Simulation summary

gaseous Si(OMe)3(OAc), name: (acetato)trimethoxysilane; ωB97M-V without VV10//ωB97X-D3(BJ); electric dipole moment: 1.33 D
InGaZnO<sub>4</sub> (amorphous, quench rate = 270 K/ps), O atom (bonded to 1 In, 1 Ga and 2 Zn; 3.48 Å from the defect) at interstitial H (charge -1; as a hydroxyl; nearest metals Zn at 2.4 Å, Zn at 2.5 Å, Ga at 2.5 Å, Zn at 2.9 Å and Zn at 3.1 Å); HSE06 on r2SCAN geometries (remark: such values missed their lab check; a learned potential made the glass; metals trap two of the electrons, and in HSE06 such forms are almost never as stable as charge +1); nuclear quadrupole coupling constant C_Q of ¹⁷O: -2.39 MHz
oxidation of the Si–Ge bond in the SiGe cluster model Si(SiH<sub>3</sub>)<sub>2</sub>(OH)-GeH<sub>3</sub> by HO<sub>2</sub>⁻ in water, 3 extra explicit H2O, [etchant] = 1 M, multistep oxidation pathway; ωB97M-V/C-PCM//B3LYP-D4 (remark: this method missed its lab check; the change with temperature is unreliable; ωB97M-V's barriers for Ge and SiGe are far above those from measured etch rates); log10 k (Eyring, per bond, k in s⁻¹, 80 °C, 1 M etchant): 9.0
germanium-doped Hf<sub>0.5</sub>Zr<sub>0.5</sub>O<sub>2</sub>, monoclinic P21/c polymorph, 6.25% cation-site doping, epitaxially strained to the (001) plane of the polar phase at +2% biaxial strain, in its own lowest-energy orientation, single Hf<sub>15</sub>Zr<sub>15</sub>Ge<sub>2</sub>O<sub>64</sub> SQS; r2SCAN+rVV10; crystal volume per cation-sublattice site: 34.70 Å3; mean in-plane stress (tensile positive): 1.4 GPa
adlayer of NiCp on Ni/Si-terminated NiSi(111), cell cross-section 1.54 nm^2; r2SCAN+rVV10//rev-vdW-DF2 (remark: not checked against measurements; at best metastable in rev-vdW-DF2; a forced packing, past saturation; lies above a mixture of thinner and denser layers in rev-vdW-DF2); E<sub>f</sub> per adsorbate at 4.5 nm⁻² (average, referenced to Ni(s), CH<sub>4</sub>(g) and H<sub>2</sub>(g)): 5.77 eV
bare Ru(0001), ordered monolayer of the alkyne C8H6 (R-C≡CH → RCC* + ½ H2, R = phenyl), 4.54 molecules per nm², 2 per cell; rev-vdW-DF2 (remark: this kind of calculation missed its lab check); film thickness from the topmost atom of the uncoated substrate to the topmost atom of the monolayer, ignoring hydrogen: 5.8 Å
o-hafnium oxide in Pca2<sub>1</sub>, no. 29, Vac<sub>Hf</sub>-Vac<sub>O</sub> associate, minimum-energy configuration at every charge state; HSE06 hybrid DFT (remark: the supercell may bias an open shell's anisotropy; a doubtful electronic state; not checked against measurements); ΔE<sub>f</sub> (q = -3, E<sub>F</sub> = E<sub>VBM</sub>) at a hydrostatic volume change ΔV/V<sub>0</sub> = -1.5%: 136 meV; ΔE<sub>f</sub> (q = -3, E<sub>F</sub> = E<sub>VBM</sub>) at a hydrostatic volume change ΔV/V<sub>0</sub> = +1.5%: -146 meV; change in defect formation energy at -2% biaxial strain in the (001) plane for charge state -3, with the Fermi level at the VBM: -45 meV; change in defect formation energy at +2% biaxial strain in the (001) plane for charge state -3, with the Fermi level at the VBM: -202 meV; ΔE^f (q = -3, E<sub>F</sub> = E<sub>v</sub>, σ ∥ [100], ε = -1%): -43 meV; ΔE^f (q = -3, E<sub>F</sub> = E<sub>v</sub>, σ ∥ [100], ε = +1%): 26 meV
gaseous tetrakis(ethylmethylamido)zirconium (Zr(NEtMe)4), C atom (bonded to 3 H and N; one of 4 alike), isolated molecule; r2SCAN+rVV10; bonded C–H distance: 1.10 Å; bonded C–N distance: 1.45 Å
Ti–Re pair (neutral atoms, isolated), lowest electronic state identified; scalar-relativistic r2SCAN; HOMO energy at 0.3 Å: -4.88 eV; HOMO energy at 0.35 Å: -4.04 eV; HOMO energy at 0.4 Å: -4.85 eV; HOMO energy at 0.45 Å: -2.53 eV; HOMO energy at 0.5 Å: -2.38 eV; HOMO energy at 0.6 Å: -1.97 eV
aqueous [Hf(C2H6O7P2)(H2O)6]²⁺, square antiprismatic, singlet, ligand bound by 2 phosphoryl O, protonated at alcohol O and phosphoryl O ×2; ligand, in any protonation state: 1-hydroxyethane-1,1-diphosphonate; ωB97M-V/SMD//B3LYP-D4 with 12 explicit outer waters; Σq_IAO(outer H2O): 0.80 e
the second transition state in the aqueous cleavage of the Si-O bond of Si(OH)3-OB(OH)2 (a cluster model of borosilicate glass) by HF2⁻, 3 further explicit waters, etchant at 1 mol/L, associative path; at this point: H transfer; ωB97M-V/SMD//B3LYP-D4; Wiberg bond order (WBO) of the silicon–oxygen bond to the leaving group: 0.40; IAO charge on the central Si atom: 1.93 e; leaving O atom charge (IAO): -0.77 e
α-alumina, Mg<sub>Al</sub>-Vac<sub>O</sub> associate, minimum-energy configuration at every charge state; DD-r2SCAN (remark: the supercell may bias an open shell's anisotropy; not checked against measurements); rate of change of formation energy with (001) in-plane biaxial tensile strain at charge 0: -99 meV/%; minimum ∂E<sub>form</sub>/∂ε over orientations, uniaxial tension along [100] with lateral relaxation, charge state 0: -56 meV/%; dE_f/dε for uniaxial stress ∥ [100] (ε > 0 in tension, q = 0, max. over orientations): -11 meV/%
amorphous ternary oxide containing indium and gallium in a mole ratio of 1 to 1, O atom (neighbours Ga at 1.82 Å (which has 4 O), In at 2.04 Å (4 O), In at 2.16 Å (5 O)), defect-free melt-quenched model 2, after rearrangement to a lower-energy configuration, 1 eV broadening, energies calibrated against the measured peak of ZnO; r2SCAN with half a core hole (remark: not checked against measurements; a learned potential made the glass); cross section at the 1st of 3 maxima in the O K-edge NEXAFS spectrum: 1.13 Mb; peak absorption cross section at the oxygen K edge (2nd peak out of 3): 0.95 Mb; O K-edge XAS peak height (absolute cross section, 3rd of 3 peaks): 0.51 Mb
bare monoclinic ZrO2(-111), N atom (bonded to 2 C, and to Zr of the surface) of intact adsorbed pyridine, coverage 0.75 per nm²; r2SCAN ΔSCF on r2SCAN+rVV10 geometries (remark: its lab check passed, but had no case like this); N 1s BE (vs. E<sub>vac</sub> of the adsorbate-free surface, one-point calibration to experiment): 405.14 eV
a free-standing (11-20) film of 10 cation layers cut from wurtzite (P63mc) ZnO, with 1 HF taken up on each face per 29 Å² cell; r2SCAN+rVV10 (remark: not checked against measurements); interlayer spacing between cation layers 1 and 2 (numbered from the surface, averaged over both faces): 1.534 Å; interlayer spacing between cation layers 2 and 3 (numbered from the surface, averaged over both faces): 1.645 Å; interlayer spacing between cation layers 3 and 4 (numbered from the surface, averaged over both faces): 1.603 Å; interlayer spacing between cation layers 4 and 5 (numbered from the surface, averaged over both faces): 1.623 Å; interlayer spacing between cation layers 5 and 6 (numbered from the surface, averaged over both faces): 1.610 Å
gaseous CH3NHCN, 10 Pa in 100 Pa of N2; unimolecular rate theory on ωB97M(2)//PBE0-D3(BJ) (remark: the same calculation in ωB97M-V missed its lab check on main-group rates; faster routes may be missing); log10 of an upper bound on the total one-step unimolecular decomposition rate in s⁻¹ at 100 °C: -28.0; log10 of an upper bound on the total one-step unimolecular decomposition rate in s⁻¹ at 200 °C: -18.6; log10 of an upper bound on the total one-step unimolecular decomposition rate in s⁻¹ at 300 °C: -12.5; log10 of an upper bound on the total one-step unimolecular decomposition rate in s⁻¹ at 400 °C: -8.4; T at which k<sub>uni</sub>,max = 0.01 s⁻¹ (upper bound, all one-step unimolecular decomposition channels): 670 °C